| compound | space group | functional | remark | ΔEf [eV/atom] | observed |
|---|---|---|---|---|---|
| Au₃PSe₄ | #121 | r²SCAN | - | 0.07 | - |
| PtTlF₆ | #12 | optB88-vdW | - | -1.72 | - |
| BaCaBi₂O₄I₂ | #38 | HSE | - | -1.88 | - |
| ZnSiP₂ | #33 | vdW-DF2 | - | -0.33 | ZnSiP2 (I-42d): formation enthalpy = -123.9 kJ/mol |
| HfZrTaN₃ | #15 | GGA-PBEsol | - | -1.63 | - |
| Rb₂PoBr₆ | #87 | DFT-LDA | - | -1.44 | - |
| ilmenite NaNbO₃ | - | SOGGA11 | - | -2.33 | NaNbO3 (rhombic, Pbcm): formation enthalpy = -1325 kJ/mol, or -2.747 eV/atom (298 K) |
| In₄AlP₃N₂ | #8 | GGA-PBEsol | - | -0.16 | - |
| In2Ga3AlP6 | P-4m2 | PET-MAD-S 1.6 (machine-learned potential) | - | -0.49 | - |
| Mg2NiN2 | Fmmm | r2SCAN+rVV10 | - | -0.58 | - |
| RbKCdS₂ | #119 | HSE | - | -0.77 | - |
| Be₂Zn₂STe₃ | #25 | AM05 | doubtful: it includes the strain energy of another functional's geometry | -0.42 | - |
| Na₂MgZnAs₂ | #115 | HSE | - | -0.50 | - |
| Ni₂Al | #227 | HSE | - | -0.19 | - |
| RbHI₂ | #140 | GGA-PBEsol | - | -0.94 | - |
| Sr₂ZrO₄ | #55 | r2SCAN+rVV10 | - | -3.45 | - |
| MoRhPt | #107 | HSE | doubtful: it includes the strain energy of another functional's geometry | -0.31 | - |
| Ba₂CaSrNb₂O₉ | #164 | r2SCAN+D3(BJ) | - | -3.15 | - |
| Zr4AlC2Sb | P-6m2 | r²SCAN | - | -0.85 | - |
| Au₂ZnSiTe₄ | #82 | PET-OMAD-S (machine-learned potential) | - | -0.06 | - |
| SnHg2ZnS4 | I-42m | r2SCAN+rVV10+SOC | - | -0.41 | - |
| Ir₂SbAsSe₂ | #4 | SCAN | doubtful: it includes the strain energy of another functional's geometry | -0.53 | - |
| HfIr₂ | #65 | OFR2 | doubtful: it includes the strain energy of another functional's geometry | -0.90 | - |
| ScAlN2 | Pmm2 | PET-OMat-S (machine-learned potential) | - | -1.51 | - |